Calculated properties

With transition-state theory on optB88-vdW//r2SCAN+rVV10, we obtain for the reaction C6H9* + H2 → hexyne + H* at a full inhibitor layer of 3-hexyne (bound by hexyne → C6H9* + H*; 2.6 per nm²) on bare (001) face of TiSi2 in the C54 structure (Strukturbericht notation) (lateral cell area 1.57 nm², under 10 Pa of gas) (remark: r2SCAN+rVV10 missed its lab check on layers' densities and losses; other bonds change too; the slab has a lower form) a log10 of the site-normalised net rate (s⁻¹) at 150 °C, parallel reactions not considered of -13.3, a log10 of the site-normalised net rate (s⁻¹) at 250 °C, parallel reactions not considered of -9.0, a log10 of the site-normalised net rate (s⁻¹) at 350 °C, parallel reactions not considered of -6.1 and a log10 of the site-normalised net rate (s⁻¹) at 450 °C, parallel reactions not considered of -4.1.
With transition-state theory on r2SCAN+rVV10, we obtain for the reaction Ru(PhEt)(Et-chd·H)* + H2 → RuH(PhEt)* + Et-chd·H2 on a-HfO2 substrate with 6.7 OH per nm² after the Ru(PhEt)(Et-chd) precursor has reacted with a surface O-H group to give bound O-Ru(PhEt)(Et-chd·H) (lateral cell area 1.19 nm², under 10 Pa of gas) (remark: not checked against measurements; a lower path may exist; one patch of a glass that a learned potential made; the precursor's own reaction is doubtful; the saddle may be that of another motion) a log10 of the site-normalised net rate (s⁻¹) at 150 °C, parallel reactions not considered of -8.4, a log10 of the site-normalised net rate (s⁻¹) at 250 °C, parallel reactions not considered of -6.1, a log10 of the site-normalised net rate (s⁻¹) at 350 °C, parallel reactions not considered of -4.5 and a log10 of the site-normalised net rate (s⁻¹) at 450 °C, parallel reactions not considered of -3.4.
With transition-state theory on ωB97M-V//r2SCAN+rVV10, we obtain for the reaction O-H* + Ru(acac)2(CO)2 → O-Ru(acac)(CO)2* + Hacac (Ru(acac)2(CO)2 = bis(acetylacetonato)dicarbonylruthenium) at a full inhibitor layer of acetic acid (bound by AcOH + OH* → C2H3O2* + H2O; 0.7 per nm²) on methylated a-SiO2 (SiOCH model) with 2.8 Si-CH3 and 1.4 OH per nm² (lateral cell area 1.45 nm², under 10 Pa of gas) (remark: not checked against measurements; crowded by its periodic images; from a constrained structure, not a true saddle; one patch of a glass that a learned potential made; the slab may have a lower form; the top may be a constrained point on the way into the layer; with estimated vibrations) a log10 of the site-normalised net rate (s⁻¹) at 150 °C, parallel reactions not considered of -14.4, a log10 of the site-normalised net rate (s⁻¹) at 250 °C, parallel reactions not considered of -12.1 and a log10 of the site-normalised net rate (s⁻¹) at 350 °C, parallel reactions not considered of -10.7.
With transition-state theory on rev-vdW-DF2//r2SCAN+rVV10, we obtain for the reaction HfCp(NMe2)3 → Hf(C5H5)(NMe2)2* + NMe2* (HfCp(NMe2)3 = (cyclopentadienyl)tris(dimethylamido)hafnium) on clean (100) facet of Cu (lateral cell area 1.01 nm², under 10 Pa of gas) (remark: this method missed its lab check on sticking probabilities; crowded by its periodic images; the adsorbed molecule has a nearly broken bond; the product can fall back, so it assumes a further step that takes 1 s) a log10 of the site-normalised net rate (s⁻¹) at 150 °C, parallel reactions not considered of -1.3, a log10 of the site-normalised net rate (s⁻¹) at 250 °C, parallel reactions not considered of -4.3, a log10 of the site-normalised net rate (s⁻¹) at 350 °C, parallel reactions not considered of -6.3 and a log10 of the site-normalised net rate (s⁻¹) at 450 °C, parallel reactions not considered of -7.8.